hexagonal Al3 Co1 Ni2 Y3 (space group P-62m), (10-10) slab, without spin polarization; r2SCAN; specific surface energy: 1.49 J/m²
tetragonal Ga2 Hf4 N1 (space group P4/mmm), (0 0 1) slab; r2SCAN; specific surface energy: 1.93 J/m²
NbW9 (space group P4/mmm), (215) surface; r2SCAN; specific surface energy: 3.63 J/m²
tetragonal Er1 Ir2 La1 (space group P4/mmm), (1 1 1) slab; PBEsol; specific surface energy: 1.35 J/m²
tetragonal Mg2 P1 Pd8 (space group P4/mmm), (1 0 0) slab; r2SCAN; specific surface energy: 1.56 J/m²
orthorhombic Be2 Ni2 Ru1 Tm1 (space group Cmmm), (1 0 0) slab, without spin polarization; LDA; specific surface energy: 2.56 J/m²
cubic O2 Si1 (space group Pn-3m), (3 1 0) slab; r2SCAN (remark: may be polar); specific surface energy: 3.60 J/m²; vs observed: O2 Si1 (phase not stated): mean surface energy = 0.3 J/m²
MgZr3O (space group Pm-3m), (111) surface; r2SCAN; specific surface energy: 1.53 J/m²
tetragonal Cu1 Na3 O12 Sb2 Ta2 (space group P4_2/n), (0 0 1) slab; r2SCAN (remark: may be polar); specific surface energy: 1.06 J/m²
ErPt2 (space group Fd-3m), (211) surface; r2SCAN; specific surface energy: 1.70 J/m²
Ti3P (space group I-4), (141) surface; r2SCAN; specific surface energy: 2.18 J/m²
orthorhombic Co1 Si1 Ta1 (space group Pnma), (2 1 0) slab, without spin polarization; PBEsol; specific surface energy: 2.88 J/m²
monoclinic Ni1 Te4 Ti2 (space group C2/m), (1 1 -2) slab; r2SCAN; specific surface energy: 0.30 J/m²
cubic Hf3 Mg1 N1 (space group Pm-3m), (1 0 0) slab; r2SCAN; specific surface energy: 1.74 J/m²
orthorhombic Rh4 Sc1 Si2 (space group Pnma), (1 0 1) slab; r2SCAN; specific surface energy: 2.20 J/m²
tetragonal B1 Be5 Li1 O8 Zn1 (space group P-42m), (1 1 0) slab; r2SCAN; specific surface energy: 1.30 J/m²
hexagonal Mg1 Pt1 Y1 (space group P-62m), (21-30) slab; r2SCAN; specific surface energy: 1.21 J/m²
ZrOsB (space group I41md), (213) surface; r2SCAN (remark: perhaps lowered by a distortion); specific surface energy: 1.71 J/m²
T2-Ta5SiB2, (1 1 2) slab; r2SCAN; specific surface energy: 3.17 J/m²
tetragonal O6 Sc2 Sr3 (space group I4/mmm), (1 0 1) slab; r2SCAN; specific surface energy: 0.85 J/m²
LaYScAlO6 (space group P21), (11-2) surface; r2SCAN; specific surface energy: 1.37 J/m²
B1 ZrC, (1 0 0) slab; r2SCAN; specific surface energy: 1.71 J/m²; vs observed: ZrC (Fm-3m): mean surface energy = 0.9 J/m²
hexagonal B10 Ni11 Ta12 (space group P-6m2), (0001) slab, without spin polarization; r2SCAN; specific surface energy: 2.49 J/m²
hexagonal B2 Ni3 Ta4 (space group P-62m), (0001) slab; r2SCAN; specific surface energy: 2.30 J/m²
orthorhombic P1 Zr3 (space group Cmcm), (0 1 0) slab; r2SCAN; specific surface energy: 1.79 J/m²
cubic Hg2 O1 Zr6 (space group Fm-3m), (1 1 1) slab; r2SCAN; specific surface energy: 1.41 J/m²
Zr2Ta2GaB6 (space group P3m1), (0001) surface; r2SCAN; specific surface energy: 2.41 J/m²
orthorhombic Ga3 Lu2 N3 Zr4 (space group Cmcm), (0 1 0) slab; r2SCAN; specific surface energy: 1.53 J/m²